Ba5In (space group P4/mmm) by HSE (remark: doubtful: it includes the strain energy of another functional's geometry) -> formation energy per atom -0.2 eV atom⁻¹
InIrF$_6$ (space group R$\bar{3}$, no. 148) by HSE -> mean atomic volume 14 Å^3/atom
C$_{14}$H$_4$S$_{12}$ (space group P$\bar{1}$, no. 2), +1.2% isotropic strain within the (010) plane by DFT-LDA -> calculated minimum direct band gap 1.005 eV
Ti4CdSb (space group P-6m2) by GGA-PBEsol -> formation energy per atom -0.3 eV atom⁻¹
ScGa3Al2N6 (space group C222) by PET-OMAD-S (machine-learned potential) -> frequency of the lowest Γ-point optical mode (negative values denote imaginary frequencies) 164.1 cm^-1
InNbO$_4$ (space group P2/c, no. 13) by mBJ -> calculated E$_g$ 4.3 eV
Mn$_2$Ir$_5$Rh$_5$ (space group Pmmm, no. 47), +3% shear deformation between [010] and [100] by r²SCAN -> magnetic moment per atom 0.4 μ_B/atom
PbSnCuSe$_3$ (space group P2$_1$/m, no. 11) by DFT-LDA -> calculated E$_g$ 0.0 eV
Ga4SbSe3 (space group I4/mmm) by MACE-MPA-0 (machine-learned potential) (remark: without LO-TO splitting) -> highest Γ-point phonon frequency 150 cm^-1
MgIn2SeSTe2 (space group Cm, monoclinic) by r²SCAN+SOC (remark: doubtful: it includes the strain energy of another functional's geometry) -> energy relative to the P1 ordering with 67% unlike pairs 11.71 meV atom⁻¹
Bi$_4$P$_3$Se (space group Pm, no. 6) by r²SCAN -> frequency of the lowest Γ-point optical mode (negative values denote imaginary frequencies) 42.80 cm^-1
Mg$_5$Ag$_3$ (space group Cmmm, no. 65) by BEEF-vdW (remark: doubtful: it includes the strain energy of another functional's geometry) -> formation energy per atom -0.1 eV atom⁻¹
YPd$_2$Al (space group P6$_3$/mmc, no. 194), -1% isotropic strain within the (0001) plane by HSE -> mean atomic volume 19 Å^3/atom
La$_8$P$_2$Te$_4$SeS (space group C2/m, no. 12) by r²SCAN -> bulk modulus K 65 GPa
Ca$_2$GeSe$_4$ (space group P2$_1$/m, no. 11) by PET-OMAD-S (machine-learned potential) (remark: without LO-TO splitting) -> highest Γ-point phonon frequency 299 cm^-1
Ti$_3$Se$_2$Te$_4$ (space group P$\bar{6}$m2, no. 187) by DFT-LDA -> calculated E$_g$ 0.0 eV
WMo$_2$Se$_6$ (space group P$\bar{6}$m2, no. 187), +1.5% isotropic strain within the (0001) plane by HSE06+D3 -> a-axis length 3.313 Å, c-axis length 20.15 Å, density ρ 7.367 g cm⁻³, mean NN distance 2.519 Å, shortest W–X distance (X in the first shell) 2.524 Å, longest W bond length in the first coordination shell 2.524 Å
Hf$_5$Zr$_3$Pt$_2$Cu$_2$ (space group Cm, no. 8), pressurized to 6 GPa by r²SCAN -> longest Cu bond length in the first coordination shell 3.220 Å, relative change in volume ΔV/V$_0$ -3.917 %
ScAg$_5$As (space group P4/mmm, no. 123), +2% isotropic strain within the (001) plane by HSE -> density of states within about 0.2 eV of the Fermi energy 0.354 states/eV per atom, energy relative to the unstrained structure 3.695 meV atom⁻¹, mean in-plane normal stress in the tension-positive convention 1.331 GPa
A15 Nb3Sn (space group Pm-3n), -1% biaxial strain in the (110) plane by PET-OMat-S (machine-learned potential) -> energy relative to the unstrained structure 1.692 meV atom⁻¹, mean in-plane normal stress in the tension-positive convention -1.594 GPa
WCd$_{12}$ (space group Im$\bar{3}$, no. 204) by MACE-MPA-0 (machine-learned potential) (remark: without LO-TO splitting) -> highest Γ-point phonon frequency 129 cm^-1
Mo10CuNiAl4 (space group I-42m) by SevenNet-0 (machine-learned potential) -> bulk modulus K 213 GPa
YNi$_2$TaO$_6$ (space group R3, no. 146), lattice parameters set to ScNi$_2$TaO$_6$ values by GGA-PBEsol -> magnetic moment per atom 0.0 μ_B/atom
Sr2Rh2Ru (space group Immm) by PET-OMat-S (machine-learned potential) -> frequency of the lowest Γ-point optical mode (negative values denote imaginary frequencies) 82.37 cm^-1
C$_2$Cl$_4$N$_3$Bi (space group Cmcm, no. 63) by r²SCAN+D3(BJ) -> density ρ 3.397 g cm⁻³, mean NN distance 1.719 Å, a-axis length 7.781 Å, lattice constant b 13.50 Å, c-axis length 7.761 Å, average nearest-neighbor distance at the 2-coordinate Bi site 2.272 Å
ScRh$_2$CoB (space group P4/mmm, no. 123) by mBEEF -> magnetic moment per atom 0.2 μ_B/atom
TaPtTe$_5$ (space group Cmcm, no. 63), -1.5% isotropic strain within the (010) plane by DFT-LDA -> calculated E$_g$ 0.0 eV
Ti2GaN (space group P63/mmc), +2.25% uniaxial strain along [0001] by r²SCAN -> mean atomic volume 13 Å^3/atom
SnPb$_4$Se$_5$ (space group R$\bar{3}$m, no. 166) by HSE -> calculated E$_g$ 0.5 eV
Cs2LiRuC6N6 (space group Fm-3m) by MS1 -> magnetic moment per atom 0.1 μ_B/atom
BaSrCdLaTe$_4$ (space group Imma, no. 74), Imma atomic arrangement with 50% mixed pairs by r²SCAN -> calculated E$_g$ 0.0 eV
AsFCl2 (space group Cm) by PBE0 -> calculated E$_g$ 5.4 eV